DFT results

At the DFT (r2SCAN) level, CrSbS in P2$_1$3 shows a formation energy per atom of -0.5 eV atom⁻¹.